## In2Al3AsSb4 [Imm2]
rSCAN results
hole mass (harmonic mean over directions): 0.125 m_e

## PbGeSeTe [R3m]
SCAN results
remark: doubtful
hole mass (harmonic mean over directions): 0.101 m_e

## YScSi₂O₇ [C2], +3.6% biaxial strain in the (001) plane, other dimensions held
DFT (PBEsol) results
hole mass (harmonic mean over directions): 2.207 m_e
energy relative to the unstrained cell: 32.02 meV/atom
mean in-plane stress, positive in tension: 10.97 GPa

## CdInGaSe₄ [I-4], -4.5% biaxial strain in the (110) plane, other dimensions held
GLLB-SC results
hole mass (harmonic mean over directions): 0.294 m_e